DFT results

crystal	symmetry	system	theory	remark	result
AlN(0001), with three F for every four top Al atoms	-	N atom (bonded to H and 2 C, and to Al of the surface; donating 2 H bonds to F) of intact adsorbed HNMe2, coverage 1.00 per nm²	HSE06 ΔSCF on r2SCAN+rVV10 geometries	not checked against measurements; the slab has an unscreened polarization field; a bond of the surface opens	N 1s BE shift relative to N bonded to H and 2 C in gaseous HNMe2 1.38 eV
a free-standing (0001) film of 7 cation layers cut from wurtzite (P63mc) AlN	-	2×2 cell, with 3 × (OH⁻ added on the positive face and H⁺ added on the negative face), doped with 1 Y for Al per 33 Å² cell, dopants in the outermost cation layer at the polarization's negative face	LDA on r2SCAN+rVV10 geometries	the same calculation in r2SCAN+rVV10 missed its lab check; includes a lasting rearrangement of the host	segregation energy relative to the middle of the film (negative = favorable) 0.086 eV per Y
N1 Ti1	Fm-3m	interstitial Os diffusion	DFT (r2SCAN)	-	QTAIM charge of Os in the ground-state configuration 0.20 e; Os magnetic moment in the lowest-energy configuration 0 Bohr magnetons; defect relaxation volume in the ground state 25.7 Å³; closest Os-N contact in the lowest-energy structure 1.95 angstrom; closest Os-Ti contact in the lowest-energy structure 2.13 angstrom
non-crystalline In-Zn oxide of metal composition In:Zn = 2:1	-	O atom (bonded to 2 In and 1 Zn at 1.93 to 2.23 Å), quenched structure 5, no defects	DFT (r2SCAN)	such values missed their lab check; a learned potential made the glass	C_Q(¹⁷O) 5.04 MHz; η_Q 0.40